Compound	Space group	System	Functional	Result
SnTi₃O₇	No. 11	-	DFT-HSE06	a-axis length 6.551 Å; unit-cell parameter b 3.769 Å; cell parameter along the c axis 10.73 Å
Ca₂Ir₂GaSi	No. 99	Mg dopant on a Ca site (8-fold site), site fraction 1/8	DFT-r2SCAN	a-axis length 4.180 Å; cell parameter along the c axis 6.879 Å; average of the 8 shortest interatomic distances from the doping site 2.924 Å; change in average atomic volume -1.591 %